LaScMgSn2 (space group I-4m2) was studied in DFT-r2SCAN, where its real part of the dielectric constant at a wavelength of 633 nm equals 5.1 and its imaginary dielectric function ε2(633 nm) equals 16. hexagonal Pd6BiSb2 (space group P-62m) was studied in DFT-r2SCAN, where its real part of the dielectric constant at a wavelength of 633 nm equals -3.7 and its imaginary dielectric function ε2(633 nm) equals 17. Within DFT-r2SCAN, Hf4GaC2Bi (space group P-6m2) is found to have a real part of the dielectric constant at a wavelength of 633 nm of -1.1 and an imaginary dielectric function ε2(633 nm) of 16. hexagonal PaPtBe (space group P6_3/mmc) was studied in DFT-r2SCAN, where its real part of the dielectric constant at a wavelength of 633 nm equals -1.4 and its imaginary dielectric function ε2(633 nm) equals 22.